DFT results

Cd₂Zn₄S₂TeSe₃ (C2) was studied in r²SCAN+SOC (remark: doubtful: it includes the strain energy of another functional's geometry), where its mixing enthalpy with respect to C222 CdZn₂STe₂ and C222 CdZn₂SSe₂ equals 9.412 meV atom⁻¹.